Computed values

When RhMo [P4/mmm, #123] is calculated with LAK, the density of states within about 0.2 eV of the Fermi level is 0.510 states/eV per atom, the mean Fermi velocity is 7.311 10⁵ m/s and the energy relative to the Pmma structure is 0.260 meV/atom.
We ran LDA on AlIn<sub>5</sub>As<sub>6</sub> [P3m1, #156] and found that its computed band gap is 0.00 eV.
We ran PET-OMAD-S (machine-learned potential) on In<sub>2</sub>Pt<sub>2</sub>AgCd [P-4m2, #115] and found that its volume is 20.9 Å³ per atom.
We ran r²SCAN+SOC on Ru<sub>2</sub>VSi [Fm-3m, #225] (P = 10 GPa) (remark: not the ground state) and found that its density of states within about 0.2 eV of the Fermi level is 0.526 states/eV per atom, its largest spin moment on one atom is 1.020 μB and its largest orbital moment on one atom, in size is 0.007 μB.
We ran BLYP on CoSc<sub>4</sub> [P-1, #2] and found that its density of states within about 0.4 eV of the Fermi level is 1.244 states/eV per atom.
When SnZnCdSe<sub>4</sub> [I-4, #82] (+2% (001) biaxial strain, out-of-plane dimension fixed) is calculated with r2SCAN, the lowest optical phonon at the zone centre (negative if imaginary) is 58.76 cm⁻¹.
We ran HSE06 on Ga<sub>2</sub>CO [P-4m2, #115] and found that its volume is 12.1 Å³ per atom.
When ZnFr<sub>2</sub>F<sub>5</sub> [P4/mmm, #123] (+1% [110] uniaxial strain) is calculated with PBEsol, the volume is 22.3 Å³ per atom.
When RbTlI2O6 [Pm] is calculated with PBEsol, the mean electron mass is 0.46 electron masses.
When alpha-AlAgO<sub>2</sub> (+1.5% (10-10) biaxial strain, out-of-plane dimension fixed) is calculated with GW (G0W0 from HSE06), the computed smallest direct gap is 4.430 eV.
We ran r²SCAN+SOC on AgPdY<sub>2</sub> [P4/mmm, #123] ((110) in-plane biaxial strain of -1%) and found that its volume is 22.4 Å³ per atom.
We ran PBEsol on LaScSe3 [Pnma] (remark: doubtful) and found that its mean electron mass is 0.80 electron masses.
We ran PBE0 on Hg<sub>4</sub>Cd<sub>2</sub>STe<sub>5</sub> [P3m1, #156] (uniaxially strained by +1.5% along [1-100], zero transverse strain) (remark: doubtful) and found that its computed smallest direct gap is 0.487 eV.
When Ba<sub>4</sub>PI<sub>2</sub>Br<sub>3</sub> [Cm, #8] is calculated with r2SCAN, the mean distance from I to its 3 nearest neighbours is 3.485 Å and the mean distance from Br to its 3 nearest neighbours is 3.283 Å.
When Cu<sub>3</sub>TlSe<sub>2</sub> [C2/m, #12] is calculated with PBEsol, the energy of formation is -0.17 eV per atom.
We ran r²SCAN+D3(BJ)-ATM on ZrNbCGa [P-3m1, #164] and found that its density of states within about 0.2 eV of the Fermi level is 0.287 states/eV per atom.